{"formula": "baddeleyite-type HfO₂", "case": "defect pair of interstitial O and a S dopant on an O site (Oᵢ–S(O))", "xc": "HSE06", "spin magnetic moment in the -2 charge state [Bohr magnetons]": 0}